Computed values

crystal  space group  theory  remark  energy relative to the P63mc phase [meV atom⁻¹]
rocksalt silicon carbide  Fm-3m, no. 225  DFT (PBE)  doubtful: it includes the strain energy of another functional's geometry  738.4